Ge1 Si5 (P-3m1, #164), +2% uniaxial strain along [0001], other dimensions held / PBEsol / calculated smallest direct gap: 1.030 eV
Mg2PN3 (Cmc21) / HSE06 / calculated smallest direct gap: 5.845 eV / median of the optical transition energies: 11.02 eV
O6 Si2 Sn1 (C222, #21), +2.4% biaxial strain in the (001) plane / HSE06@PBE / calculated smallest direct gap: 5.201 eV
F8 Na2 U1 (I4/mmm, #139), +2.4% biaxial strain in the (001) plane / TASK / calculated smallest direct gap: 3.781 eV